Simulation summary

LuGaAl2S6 [R3m, #160] by MACE-MPA-0+D3(BJ) (machine-learned potential) -> Voigt–Reuss–Hill shear modulus 29.67 GPa, Hill-averaged Young's modulus 76.68 GPa, elastic constant C11 116.7 GPa, elastic constant C12 48.84 GPa, elastic constant C13 34.34 GPa, elastic constant C33 92.50 GPa
Ir4PtAl5 [P4/mmm] by DFT (LDA) -> N(E) within ~0.2 eV of EF 0.213 states/eV per atom